First-principles data

## amorphous phase of InGaZnO4 (270 K/ps quench), Ga atom (bonded to 4 O; 3.93 Å from the defect) at an O vacancy (charge 0; the missing O was bonded to 2 In and 1 Zn; nearest metals Zn at 1.7 Å, In at 1.9 Å, In at 2.4 Å, Zn at 2.9 Å and Zn at 3.1 Å)
r²SCAN results
remark: not checked against measurements; a learned potential made the glass; with the core hole its sign may differ
ΔEB(Ga 1s, initial state) with respect to the pristine-film Ga average: -0.09 eV
Ga 1s binding energy shift without final-state effects, relative to the same atom in the absence of the defect: 0.11 eV